formula, space group, case, theory, remark, substitution energy [eV]
ZrGe3O8, Immm, "Hf substituting for Ge (site 2 of 2), 1 in 6", SevenNet-l3i5+D3(BJ) (machine-learned potential), -, -5.42
Sn2S2SeTe, "P1, #1", "bromine substitutional on sulfur (site 4 of 4), 1 out of 8", optB88-vdW, doubtful: it includes the strain energy of another functional's geometry, -0.67